Simulation summary

Calculations on TiVC [P2_1/m, No. 11] with r2SCAN yield a mean density of states in a window of roughly ±0.2 eV centred on E_F of 0.732 states/eV per atom, a Drude plasma energy ħω_p averaged over directions of 3.379 eV and a direction-averaged ρλ of 12.16 10⁻¹⁶ Ω m².